Calculated properties

Task: estimate the rev-vdW-DF2 result for AlHCl2 adsorbed on Al-terminated θ-CuAl2(001).
Answer: shortest bond from adsorbate Al to surface Al 2.58 Å, shortest bond from adsorbate Cl to surface Al 2.47 Å, shortest bond from adsorbate H to surface Al 1.75 Å, longest Al-Cl bond length within the adsorbate 2.26 Å and Al-H bond length within the adsorbate 1.74 Å

Q: What does B2GP-PLYP-D3(BJ)//ωB97X-D3(BJ) give for the dissociative attachment process e + SiFI3 → I⁻ + SiFI2 in the gas phase (remark: not checked against measurements)?
A: The thermochemical threshold energy at 0 K is 0.06 eV.

Task: estimate the RPBE//rev-vdW-DF2 result for the reaction Mo((CH3)3CN)2(N(CH3)2)2* → Mo((CH3)3CN)2(CH3NCH2)(N(CH3)2)* + H* on Si-terminated Mo3Si(110) (remark: this method puts whole depositions too far uphill).
Answer: reaction energy (each species adsorbed separately) 0.38 eV

Task: estimate the r²SCAN+rVV10 result for an N atom (in C3H2CoNO4; bonded to H, O and Co, and to Ru of the surface) of reacted Co(CO)3(NO) (turned into C3HCoNO4 (with H from the slab, on H and Ru)) on H_fcc/Ru(0001) at θ_H = 1 (adsorbate coverage of 0.99 per nm²) (remark: other products may be lower).
Answer: bond length N-H 1.02 Å, bond length N-O 1.41 Å, bond length N-Co 1.92 Å, bond length N-Ru (to the surface) 2.08 Å and height above the adsorbate-free surface's top heavy atom 2.0 Å

Q: What does B3LYP-D4/C-PCM give for the sixth transition state in the aqueous cleavage of the Si-N bond of Si(NH2)3-NHSiH3 (a cluster model of silicon nitride) by acetic acid (3 further explicit waters, etchant at 1 mol/L, associative path; at this point: Si-N breaks)?
A: The Si-N distance (bond to the leaving group) is 2.628 Å and the magnitude of the imaginary frequency is 96 cm-1.

Q: What does PBEsol ΔSCF on r²SCAN+rVV10 geometries give for a surface Si atom (bonded to 3 Si, and to C of the adsorbate; 0.4 Å below the adsorbate-free surface's top heavy atom) beside intact adsorbed HCHO on bare Si(100) slab with p(2×2) dimer buckling (adsorbate coverage of 0.85 per nm²)?
A: The core-level Si 2p3/2 binding energy (from the vacuum level of the adsorbate-free surface, calibrated to one measured line) is 104.16 eV and the core-level Si 2p3/2 binding-energy shift (relative to the substrate's own line) is -0.18 eV.

Q: What does LAK on r²SCAN geometries give for Te-doped 3C-SiC (F-43m) with 3.12% of the C sites substituted (1.5×10²¹ cm⁻³) (periodic charge-neutral doping, pristine r2SCAN lattice constants, SOC not included) (remark: the same calculation in HSE06 missed its lab check; the mass is rough, as the band is strongly mixed)?
A: The optical effective mass of the electrons is 0.417 m_e and the unscreened plasma energy is 3.16 eV.

Task: estimate the r²SCAN+rVV10 result for the reaction EtSH → SH* + C2H5* (EtSH = ethanethiol) on bare Cu(111) (0.88 nm² cell).
Answer: Bader charge of the reacting C atom at the transition state -0.04 e and Bader charge of the reacting S atom at the transition state -0.33 e

Task: estimate the HSE06 on r²SCAN geometries result for an H atom (neighbours Ga at 1.63 Å (which has 3 O), In at 2.19 Å (4 O); nearest O at 2.57 and 2.79 Å) at an O vacancy holding one H (charge 0; as H on metal; the missing O was bonded to 1 In and 2 Ga; nearest metals In at 1.9 Å, Ga at 2.0 Å, Ga at 2.3 Å, Ga at 3.2 Å and Ga at 3.6 Å) in amorphous In-Ga oxide (In:Ga = 1:5) (remark: not checked against measurements; a learned potential made the glass; this form is never the stable one in HSE06).
Answer: isotropic ¹H hyperfine coupling 168 MHz, principal ¹H hyperfine value (smallest in size) 160 MHz, principal ¹H hyperfine value (middle in size) 161 MHz and principal ¹H hyperfine value (largest in size) 184 MHz

Q: What does r²SCAN+rVV10//rev-vdW-DF2 give for Al(N(CH3)2)Cl2 adsorbed on Al/Co-terminated CoAl(110) (remark: the same calculation in rev-vdW-DF2 missed its lab check; some starts fell apart, so it may be short-lived; the slab's lower magnetic state isn't used)?
A: The adsorption energy (negative if bound) is -2.53 eV and the formation energy (against Al(s), CH4(g), NH3(g), HCl(g) and H2(g)) is -2.90 eV.

Task: estimate the ωB97M-V//ωB97X-D3(BJ) result for gaseous GeCl3(OPh) (name: trichloro(phenoxy)germane).
Answer: Cl 3p share of the extra electron's orbital in the relaxed anion 46 %, Ge 4s share of the extra electron's orbital in the relaxed anion 29 %, Ge 4p share of the extra electron's orbital in the relaxed anion 14 % and root-mean-square radius of the extra electron's orbital in the relaxed anion 2.3 Å

Task: estimate the hybrid DFT (HSE06) result for Sn on Ge's site in α-GeTe (space group R3m) (remark: this method missed its lab check).
Answer: only stable charge 0.00 e

Task: estimate the rev-vdW-DF2 result for MoF$_2$* + H* → MoF* + HF* on the Si-terminated (10-11) surface of hexagonal MoSi$_2$ (remark: this method missed its lab check; the saddle is only one stage's, and another may be higher; DFT didn't follow the whole path).
Answer: activation barrier from the separately adsorbed reactants 1.29 eV

Task: estimate the r²SCAN-D4/SMD//B3LYP-D4 result for the aqueous cleavage of the Si-C bond of Si(OH)3-CH2OH (a cluster model of a low-k film, as made or after a plasma) by acid hydrolysis with H3O⁺ (3 further explicit waters, etchant at 1 mol/L, dissociative path) (remark: this method missed its lab check; probably too high, as the hydronium must stay beside the bond).
Answer: Gibbs energy barrier at 25 °C (largest rise from the reactants or any minimum reached first) 167.1 kJ/mol and log10 of the Eyring rate per bond in s⁻¹ (25 °C, 1 mol/L of etchant) -16.5

Q: What does DFT-PBEsol give for wurtzite AlN with Gd on 16.7% of the cation sites ((0001) film at 0% biaxial strain, one quasi-random Al40Gd8N48 cell, lowest unconstrained path found for polarization reversal in 48 formula units) (remark: not checked against measurements)?
A: The switching barrier is 63.1 meV per formula unit.

Task: estimate the DFT-PBEsol result for polar orthorhombic ZrO$_2$ (space group Pca2₁) (film orientation (111), +2% biaxial strain, lowest unconstrained path located for switching 32 formula units) (remark: not checked against measurements).
Answer: switching barrier 25.5 meV per formula unit

Task: estimate the ωB97M-V/SMD//B3LYP-D4 result for the aqueous cleavage of the Si-O bond of Si(OSiH3)3-OH (a cluster model of SiO2) by H3PO4 with H3O⁺ (3 further explicit waters, etchant at 1 mol/L, its parts already together, associative path) (remark: this method missed its lab check).
Answer: Gibbs energy barrier at 25 °C (largest rise from the reactants or any minimum reached first) 59.4 kJ/mol and log10 of the Eyring rate per bond in s⁻¹ (25 °C, 1 mol/L of preassociated etchant) 2.4

Q: What does r²SCAN+rVV10 with HSE06 band edges give for In on Sb's site in orthorhombic Sb2Se3 (space group Pnma) (on the 4c site with 5 Se neighbours at a mean 2.84 Å, with the pure elements as reservoirs) (remark: not checked against measurements)?
A: The formation energy with Fermi level in mid gap is -0.53 eV and the most stable charge with Fermi level in mid gap is 0.00 e.

Task: estimate the DFT-PBEsol result for wurtzite Al$_{0.67}$Sc$_{0.33}$N containing 4.17 at.% indium relative to total cations (σ = 0, monodomain, single SQS configuration, Al$_{30}$Sc$_{16}$In$_2$N$_{48}$) (remark: the same calculation in r2SCAN+rVV10 missed its lab check).
Answer: piezoelectric constant d33 28.8 pm/V, piezoelectric constant d31 -10.4 pm/V, piezoelectric constant d15 -2.7 pm/V and piezoelectric constant d33,f of a clamped film (along c) 14.13 pm/V

Q: What does r²SCAN+rVV10 give for cation-vacancy-compensated O-doped zinc blende Al$_{0.67}$Sc$_{0.33}$N (O on 6.25% of anion sites, vacancies on 2.08% of cation sites) (no applied stress, one SQS realization with cell contents Al$_{31}$Sc$_{16}$N$_{45}$O$_3$)?
A: The volume per cation site is 23.21 Å³.

Q: What does DFT-PBEsol give for the band of the in-plane vibration of H bonded to three Mo (mixed with the up-and-down vibration of H bonded to three Mo; the lower in wavenumber of 2 such; one mode per cell) at the reacting site before the step Cl* + H* → HCl (earlier: HCl dissociates at a bond to H) on bare molybdenum (110) substrate (1.1 nm² per periodic cell) (remark: not checked against measurements)?
A: The infrared intensity (per cell, field normal to the surface) is 0.4 km/mol.

Task: estimate the r²SCAN + transition-state theory with a kT/h prefactor result for an O vacancy near the amorphous-Al$_2$O$_3$/bixbyite-In$_2$O$_3$(001) interface (5.1 Å into the amorphous Al2O3 from interface 2, total charge +1, reaction: H in the O vacancy → the vacancy + H on a nearby anion) (remark: one path at one site in one model; an end point may not be fully relaxed; not checked against measurements).
Answer: log10 of the zero-point-corrected forward rate per second (at 125 °C) -21.0 and log10 of the zero-point-corrected forward rate per second (at 400 °C) -6.9

Task: estimate the r²SCAN+rVV10//rev-vdW-DF2 result for the reaction Al(C2H5)3I* → Al(C2H5)2I* + C2H5* on Al-terminated γ-TiAl(110) (remark: this method puts whole depositions too far uphill; the slab's lower magnetic state isn't used).
Answer: reaction energy (each species adsorbed separately) -0.47 eV

Task: estimate the transition-state theory on optB88-vdW//r²SCAN+rVV10 result for the reaction MoCl5 → MoCl4* + Cl* on model ruthenium native oxide, disordered RuO$_2$ on Ru(0001), OH density 3.8 per nm² (1.57 nm² surface unit cell, gas-phase pressure of 10 Pa) (remark: r2SCAN+rVV10 missed its lab check on sticking probabilities; a lower path may exist; includes a change of the surface's moments; includes a rearrangement of the surface; its electronic state is in doubt; one patch of a glass that a learned potential made; other bonds change too).
Answer: Arrhenius activation energy of the reaction from the adsorbed state (250 °C) 0.37 eV, log10 of the rate constant of the reaction from the adsorbed state in s⁻¹ (250 °C) 8.7 and log10 of the forward rate per site in s⁻¹, ignoring the reverse reaction (250 °C) 4.1

Q: What does r²SCAN+rVV10 give for the reaction SiH3CH3(g) → SiH3* + CH3* (dissociative adsorption) at neighbouring atoms of two dimers in one row (bare Ge and bare Ge) on hydrogen-passivated (2×1) reconstruction of the silicon (001) surface, outside the reaction site (in-plane supercell area 2.36 nm²) (remark: this method missed its lab check on barriers)?
A: The activation barrier (from the adsorbed state) is 1.16 eV, the transition-state energy (relative to the separated reactants) is 0.75 eV, the reverse barrier is 2.64 eV and the overall barrier (largest rise from any state to a later one) is 1.16 eV.

Task: estimate the HSE06 on r²SCAN geometries result for a Ga atom (bonded to 5 O; to 4 O without the defect; 2.85 Å from the defect) at an O vacancy holding one H (charge +1; as H on metal; the missing O was bonded to 1 In and 2 Ga; nearest metals Ga at 1.9 Å, In at 2.0 Å, Ga at 2.9 Å, In at 3.1 Å and Zn at 3.3 Å) in amorphous In-Ga-Zn-O (In:Ga:Zn = 1:2:1) (remark: such values missed their lab check; a learned potential made the glass; includes a lasting rearrangement of the glass).
Answer: quadrupole coupling C_Q of ⁷¹Ga 20.1 MHz

Q: What does r²SCAN+rVV10 give for the reaction BH3(g) → BH2* + H* (dissociative adsorption) at the two atoms of one dimer (bare Si and bare Si) on clean Si(001)-(2×1) with one Sb substituted at the closest like top-layer site that is not bonded to the reaction site (in-plane supercell area 2.36 nm²) (remark: this method missed its lab check on barriers)?
A: The activation barrier (from the adsorbed state) is 0.07 eV, the transition-state energy (relative to the separated reactants) is -2.16 eV and the reverse barrier is 0.04 eV.

Task: estimate the DD-RSH-CAM result for the $\mathrm{W_{Y}}$ defect in trigonal yttrium oxyfluoride (remark: spin-orbit coupling matters here, and is left out; less sure for a partly filled d or f shell; the host's gap may be too wide).
Answer: transition level above valence band (-1/-2) 6.64 eV and transition level below conduction band (-1/-2) 1.89 eV

Q: What does transition-state theory on RPBE with r²SCAN+rVV10's prefactor give for a single W adatom on 2 ML pseudomorphic Mo/W(110) (remark: not checked against measurements; the added element's arrangement is assumed)?
A: The rate per path of hopping in the easiest direction (25 °C) is 1.6 s⁻¹, the rate per path of hopping in the easiest direction (100 °C) is 420 s⁻¹, the rate per path of hopping in the easiest direction (250 °C) is 230000 s⁻¹ and the rate per path of hopping in the easiest direction (400 °C) is 7.8e+06 s⁻¹.

Q: What does HSE06 on r²SCAN+rVV10 geometries give for a vacant O site at the (21-30)-oriented 180° domain wall in w-ZnO (an IDB* broken by a kink at every 2.5 cells, which steps forward by shifting these kinks along, carrying one defect of charge 0 on every 89 Å² of wall) (remark: not checked against measurements)?
A: The barrier for the wall to step through the defect (easier direction) is 0.352 eV, the barrier for the wall to step through the defect (harder direction) is 0.353 eV, the highest overall climb for the wall to pass the defect (easier direction) is 0.594 eV, the highest overall climb for the wall to pass the defect (harder direction) is 0.596 eV and the barrier for the same area of wall without the defect is 0.486 eV.

Q: What does optB88-vdW//rev-vdW-DF2 give for Ni(CH$_2$CHCH$_2$) adsorbed on the Ni/Si-terminated NiSi(111) surface (remark: the same calculation in rev-vdW-DF2 missed its lab check)?
A: The formation energy (against Ni(s), CH4(g) and H2(g)) is 1.24 eV.

Task: estimate the LAK ΔSCF on r²SCAN geometries result for an O atom (neighbours Ga at 1.80 Å (which has 4 O), Ga at 1.81 Å (4 O), In at 2.60 Å (6 O)) in amorphous In-Ga-Zn-O (In:Ga:Zn = 2:1:1) (defect-free, melt-quenched sample 2) (remark: not checked against measurements; a learned potential made the glass).
Answer: core-level O 1s binding-energy shift (relative to its element's mean in the defect-free film) 0.13 eV